Mg2In (P-62m): theory against experiment

Superconducting temperature: calculated: isotropic Eliashberg theory in PBEsol 0.3 K; r²SCAN, by McMillan's formula 0.26 K; r2SCAN 0.21 K; anisotropic Eliashberg theory in PBEsol 0.3 K; r²SCAN, by Allen and Dynes formula 0.27 K | measured: 3.2 K